Calculated properties

Crystal, Symmetry, System, Theory, Remark, Result
"La–Pb pair (neutral atoms, isolated)", -, "lowest-energy electronic solution found, head-on encounter, energy as ECM", scalar-relativistic CCSD(T), "not checked against measurements; lacks spin-orbit coupling, which matters here", minimum approach distance at an energy of 1 eV 2.286 Å; minimum approach distance at an energy of 30 eV 1.670 Å; minimum approach distance at an energy of 100 eV 1.340 Å
SiH4 adsorbed on Rh(111) precovered with 1.3 hfac per nm², -, "1.57 nm² cell, hfac: hexafluoroacetylacetonate", rev-vdW-DF2, "an adsorbed state may be short-lived; only a state on top of the layer, and a chemisorbed one may have been missed; it may split as it lands", d_Si–H of the adsorbed species 1.49 Å
SiH2CH3* on Si-terminated tetragonal WSi2(112) with W* preadsorbed at 18.5 nm⁻², -, surface cell area 1.24 nm², r2SCAN+rVV10//rev-vdW-DF2, the same calculation in rev-vdW-DF2 missed its lab check on clean surfaces; an adsorbed state may be short-lived; the layer is metastable, "ΔEf (vs. CH4(g), SiH4(g), H2(g)) -3.18 eV"
cubic indium oxide, -, "Mg-vacancy pair (Mg_{In}–Va_{In}), 6-fold O-coordinated In site (mean distance 2.18 Å) and 6-fold O-coordinated In site (mean distance 2.19 Å), total magnetic moment 4 μB for q = +2 and 3 μB for q = +1", HISS, the same atoms are lower as another defect; such values missed their lab check, "reorganization energy in charge state +2, from the optimized geometry of charge state +1 1.17 eV; Huang–Rhys S of the final charge state +2 after a vertical transition at the geometry of charge state +1 37; accepting-mode phonon energy ħΩ for charge state +2, along the +2/+1 configuration coordinate 28 meV; reorganization energy in charge state +1, from the optimized geometry of charge state +2 1.24 eV; Huang–Rhys S of the final charge state +1 after a vertical transition at the geometry of charge state +2 36; accepting-mode phonon energy ħΩ for charge state +1, along the +2/+1 configuration coordinate 31 meV"
MgO, Fm-3m, "Ti on Mg's site next to interstitial H, charge 0, spin 1/2, about Cs symmetry, nucleus: O with 5 Mg at 2.11 to 2.14 Å and 1 Ti at 2.15 Å, 2.15 Å from the atom with the most spin, mean of 2 alike", PBEsol on HSE06 geometries, -, isotropic ¹⁷O HFCC 1.76 MHz; anisotropic ¹⁷O hyperfine coupling constant b (A∥ = a + 2b) -1.73 MHz; ¹⁷O quadrupole coupling constant -0.65 MHz; integrated spin magnetization in the atom's Voronoi volume 0.013 electrons
gaseous VCl3(OSiMe3), -, name: trichloro(trimethylsiloxo)vanadium, binary-encounter-Bethe (BEB) theory on Hartree-Fock orbitals with an ωB97M-V threshold, not checked against measurements; its ionization threshold is unsure, total electron impact ionisation cross-section at 70 eV 23.9 Å²; total electron impact ionisation cross-section at 100 eV 23.4 Å²; total electron impact ionisation cross-section at 200 eV 18.8 Å²; total electron impact ionisation cross-section at 500 eV 11.1 Å²; total electron impact ionisation cross-section at 1000 eV 6.72 Å²
α-cristobalite SiO2(101) with 4.9 single silanols per nm², -, "gain peak (mostly the umbrella of CH3 bonded to Al) in the infrared difference spectrum (after less before, reacting groups only, field normal to the surface, 20 cm-1 line width) of the step Hf-O-H* + AlMe3 → Hf-O-AlMe2* + CH4 (earlier: HfCl4 binds at O-H and loses Cl as HCl, then H2O replaces the grafted group's Cl with OH, releasing HCl (three times)), 1.6 nm² cell", r2SCAN+rVV10, such values missed their lab check in r2SCAN+rVV10; the product may have lower forms, harmonic vibrational frequency 1213 cm-1
amorphous Ga-Zn-O with Ga:Zn = 1:1, -, "Zn atom (bonded to 4 O; 3.58 Å from the defect) at an O vacancy holding one H (charge -1; as H on metal; the missing O was bonded to 2 Ga and 1 Zn; nearest metals Ga at 1.4 Å, Ga at 2.0 Å, Zn at 2.0 Å, Ga at 3.3 Å and Ga at 3.5 Å)", HSE06 on r2SCAN geometries, such values missed their lab check; a learned potential made the glass; metals trap two of the electrons; includes a lasting rearrangement of the glass, C_Q(⁶⁷Zn) 27.2 MHz
surface reaction SiHCl3* → SiHCl2* + Cl* over Si-terminated TaSi2(10-12) with a preadsorbed Cl density of 7.9 per nm², -, surface cell area 1.53 nm², RPBE//rev-vdW-DF2, "the surface itself rearranges; the layer rearranges into a lower form than its reference; the layer has a lower arrangement that the search missed; counts from the reactant's rearranged layer; the top may be too high, as its layer is in a higher form than the reactant's; may include a further rebuilding of the surface; the reactant is unbound in this method, so this means little", "forward barrier Ea,fwd, referenced to the adsorbed reactant 2.92 eV"
amorphous In-Ga-Zn-O (In:Ga:Zn = 1:4:1), -, "Ga atom (with a share of the trapped electrons; neighbours O at 1.85, 1.91 and 1.92 Å; nearest metal Ga at 2.37 Å; 1.66 Å from the defect) at an O vacancy holding one H (charge -1; as H on metal; the missing O was bonded to 3 Ga; nearest metals Ga at 1.7 Å, Ga at 1.7 Å, Ga at 1.7 Å, Ga at 3.5 Å and Ga at 3.7 Å)", LAK on r2SCAN geometries, "such values missed their lab check; a learned potential made the glass; metals trap two of the electrons, and in HSE06 such forms are almost never as stable as charge +1; the sign means little, as η is near 1", ⁷¹Ga quadrupolar coupling constant C_Q -19.6 MHz; ηQ 0.85
rock salt AlN with In on 16.7% of the cation sites and Gd on 16.7% of the cation sites, -, "stress-free, one quasi-random Al32In8Gd8N48 cell", r2SCAN+rVV10, this method missed its lab check, ΔE relative to wurtzite 412.9 meV per formula unit
a free-standing (0001) film of 10 cation layers cut from wurtzite (P63mc) ZnO, -, "2×2 cell, with 2 × (OH⁻ added on the positive face and H⁺ added on the negative face) per 36 Å² cell", one-shot HSE06 on r2SCAN+rVV10 orbitals and geometries, not checked against measurements; sensitive to the arrangement of H; the k-mesh can miss a band edge, "E_vac − E_CBM(bulk) at the positive polar face 3.03 eV; EA (bulk band edge, negative polar face) 3.10 eV"
ordered In0.25Al0.75P, "P-43m, no. 215", "substitutional Ni on the In site (Ni_{In}), alloy with ordered site occupancies", r2SCAN with HSE06 band edges, less sure for a partly filled d or f shell; a charge may not be stable; the host's gap may be too narrow; this method missed its lab check, transition level ε(-1/-2) measured from the VBM 2.17 eV; transition level ε(-1/-2) measured down from the CBM 0.24 eV
fcc Cu Σ5 (210)[001] symmetric tilt GB with C on an interstitial site, -, "C boundary coverage Γ = 1/(0.14 nm²), extension normal to the boundary at 0 K with the in-plane lattice clamped, bicrystal with 30 sites, least width 3.6 Å and 12 Å between adjacent boundaries", r2SCAN, not checked against measurements; too small to tell from the scatter between runs, ideal tensile strength change Δσ_max/σ_max(clean GB) 6.0 %
pristine (0001) face of beta-Si3N4, -, "band of the antisymmetric deformation of CH3 bonded to N (4 modes per cell) at the reacting site after the step SiMe3(NMe2) → SiMe3* + NMe2*, cell area 1.5 nm²", r2SCAN+rVV10, such values missed their lab check in r2SCAN+rVV10; the product may have lower forms, intensity-weighted band center in the harmonic approximation 1491 cm-1; harmonic wavenumber ν̃ of the deuterated analogue (D instead of H) 1073 cm-1
pristine p(2×2)-reconstructed Ge(100) with buckled dimers, -, "F atom (in F2S; bonded to S; one of 2 alike) of reacted SF4 (split into F2S (on Ge) and 2 × F (on Ge)), adsorption density 0.78 nm⁻²", HSE06 ΔSCF on r2SCAN+rVV10 geometries, "not checked against measurements; other products may be lower; less sure, as electrons probably drifted into a level that the hole pulls down", "F 1s CLS relative to gas-phase SF4 (F bonded to S, averaged over 4 atoms) -3.06 eV"
gaseous GeH2(OMe), -, name: dihydrido(methoxo)germanium, G0W0@ωB97X-D3(BJ)//ωB97X-D3(BJ), not checked against measurements, "negative of the energy of occupied level 1 relative to vacuum, counted from the highest, degenerate levels grouped 8.5 eV; negative of the energy of occupied level 2 relative to vacuum, counted from the highest, degenerate levels grouped 10.8 eV; negative of the energy of occupied level 3 relative to vacuum, counted from the highest, degenerate levels grouped 11.3 eV; negative of the energy of occupied level 4 relative to vacuum, counted from the highest, degenerate levels grouped 11.8 eV; negative of the energy of occupied level 5 relative to vacuum, counted from the highest, degenerate levels grouped 12.3 eV; negative of the energy of occupied level 6 relative to vacuum, counted from the highest, degenerate levels grouped 12.7 eV"
4H-SiC, P63mc, "Ti on Si's site next to interstitial N, in its lowest form at each charge", r2SCAN, not checked against measurements, "relaxation volume in charge state -1 with the Fermi level at the valence band maximum 16.9 Å3; relaxation volume in charge state -1 with the Fermi level at the conduction band minimum 16.5 Å3; slope of defect formation energy vs. (001) biaxial tensile strain, charge state -1, Fermi level at VBM -246 meV/%; lowest slope of formation energy vs. tensile strain among defect orientations, uniaxial stress along [100], charge -1, Fermi level at the valence band maximum -125 meV/%; formation energy change per unit tensile strain under [100] uniaxial stress, highest value over orientations, q = -1, EF at the valence band maximum -46 meV/%"
Al2Lu intermetallic, "Fd-3m, no. 227", O-vacancy pair (O_{i}–Va_{Lu}), r2SCAN + defect scattering theory, not checked against measurements, Δρ0/c in the dilute limit 41.2 μΩ cm per at.%
AlH3(N(CH3)3) adsorbed on Al-terminated Al3Ta(110) precovered with 5.7 I per nm², -, surface cell area 1.4 nm², RPBE//rev-vdW-DF2, "the same calculation in rev-vdW-DF2 missed its lab check on clean surfaces; the layer rearranges into a higher form than its reference, and a lower one may exist; an adsorbed state may be short-lived", ΔE_ads (negative for stable adsorption) -0.28 eV
amorphous Ga-Zn oxide (Ga:Zn = 1:5), -, "O atom (bonded to 1 Ga and 3 Zn; 2.93 Å from the defect) at interstitial H (charge -1; as a hydroxyl; nearest metals Zn at 2.3 Å, Zn at 2.3 Å, Zn at 2.4 Å, Zn at 2.4 Å and Zn at 2.5 Å)", LAK on r2SCAN geometries, "such values missed their lab check; a learned potential made the glass; it may ionize in a larger cell; metals trap two of the electrons, and in HSE06 such forms are almost never as stable as charge +1; includes a lasting rearrangement of the glass", ¹⁷O quadrupolar coupling constant C_Q 2.35 MHz
shorted FeCAP made of (111)-oriented Pca21 ZrO2 and Ru(0001) electrodes, -, "6 cation planes thick, hcp Ru strained to fit the film, abrupt single-domain model, polarization counted from cubic fluorite, with 1 O removed for each outermost cation at its top interface, polarized toward the top interface", PBEsol with a finer k-mesh on r2SCAN+rVV10 geometries, not checked against measurements; includes any change in the interface's reconstruction, "ΔE vs. stoichiometric interface (ref. O2, 0 K, no correction) 4.00 eV per O removed"
Hf0.5Zr0.5O2 in the tetragonal P42/nmc structure with Sc replacing 3.12% of the cations and F replacing 1.56% of the anions, -, "zero external stress, random alloy modelled by one Zr16Hf15ScO63F SQS", r2SCAN, the same calculation in r2SCAN+rVV10 missed its lab check, ΔE vs. Pca2_1 59.3 meV per formula unit
amorphous In-Ga-Zn oxide (In:Ga:Zn = 1:2:1), -, "O atom (bonded to 1 Ga and 2 Zn; 3.24 Å from the defect) at an O vacancy (charge 0; the missing O was bonded to 1 In and 2 Ga; nearest metals Ga at 1.6 Å, Ga at 1.6 Å, In at 2.9 Å, Ga at 3.1 Å and Zn at 3.1 Å)", r2SCAN, not checked against measurements; a learned potential made the glass; with the core hole its sign may differ, "O 1s binding energy shift without final-state effects, relative to the O average in the defect-free film -0.41 eV; O 1s binding energy shift in the initial-state approximation, relative to the same atom without the defect -0.17 eV"
gas-phase dissociative electron attachment e⁻ + CoCp(thf) → Co(thf) + Cp⁻, -, thf: tetrahydrofuran, B2GP-PLYP-D3(BJ)//ωB97X-D3(BJ), not checked against measurements, thermochemical threshold at 0 K 1.89 eV
zirconium silicate, "I41/amd, no. 141", "La-H pair (La_{Zr}–H_{i}), charge +2, spin 1, about C1 symmetry, nucleus: O with 1 Si at 1.64 Å and 1 Zr at 2.09 Å, 6.8 Å from the atom with the most spin", HSE06, the defect's images may have set the spin's place, smallest-magnitude principal value of the ¹⁷O hyperfine tensor 9.10 MHz; ¹⁷O principal hyperfine coupling constant (middle by magnitude) 9.62 MHz; ¹⁷O principal hyperfine coupling constant (largest in magnitude) -118 MHz; core-polarization contribution to the ¹⁷O isotropic hyperfine coupling constant 35.8 MHz
lone Au ad-atom on V(110), -, -, r2SCAN+rVV10, this method missed its lab check on metal adatoms; the slab's magnetism may be an artefact, adsorption energy relative to the free atom (negative = bound) -4.516 eV
amorphous In-Zn oxide (In:Zn = 1:1), -, "O atom (neighbours Zn at 1.99 Å (which has 4 O), In at 2.13 Å (5 O), In at 2.14 Å (5 O), In at 2.15 Å (5 O); 2.81 Å from the defect) at an O vacancy (charge +2; the missing O was bonded to 3 In and 1 Zn; nearest metals In at 2.0 Å, Zn at 2.2 Å, In at 2.4 Å, In at 2.5 Å and In at 3.5 Å), 1 eV broadening, energy scale calibrated to ZnO's measured peak", LAK with a full core hole on r2SCAN geometries, not checked against measurements; a learned potential made the glass, X-ray absorption cross-section σ at O K-edge peak 1 of 2 0.99 Mb; O K-edge XAS intensity at the top of peak 2 of 2 (as a cross section) 1.01 Mb
amorphous In-Ga-Zn-O (In:Ga:Zn = 10:1:1), -, "Zn atom (bonded to 4 O; 3.96 Å from the defect) at interstitial H (charge -1; as H on metal; nearest metals In at 1.8 Å, Zn at 2.2 Å, In at 2.8 Å, In at 3.2 Å and In at 3.2 Å)", LAK on r2SCAN geometries, such values missed their lab check; a learned potential made the glass; usually not the lowest form at this charge; includes a lasting rearrangement of the glass, C_Q(⁶⁷Zn) 15.0 MHz
gallium antimonide, "F-43m, no. 216", under [221] uniaxial tensile stress, r2SCAN, -, dilatation at 15% applied strain in tension 8.9 %; dilatation at 17.5% applied strain in tension 10.2 %; dilatation at 20% applied strain in tension 11.5 %; dilatation at 21.2% applied strain in tension 11.9 %; dilatation at 22.5% applied strain in tension 13.7 %
clean Ni(111), -, "ordered monolayer of the alcohol C10H5F17O (R-OH → RO* + ½ H2, R = 1H,1H,2H,2H-perfluorodecyl), molecular coverage 2.75 nm⁻², 1 per periodic cell", BEEF-vdW on rev-vdW-DF2 geometries, not checked against measurements; uncertain by about 0.2 μB, change in slab spin moment due to the molecular overlayer (ferromagnetic state) 0.1 μB per molecule
(111) face of silicon in which each topmost atom carries one CH3, -, "surface C atom (bonded to 3 H, and to F of the adsorbate; 2.6 Å above the adsorbate-free surface's top heavy atom) beside reacted F2 (split into CH3F (with CH3 from the slab, with no bond to the surface) and F (on Si)), adsorption density 0.87 nm⁻²", r2SCAN+rVV10, other products may be lower, d_C-H 1.09 Å; C–F bond length to the adsorbate 1.39 Å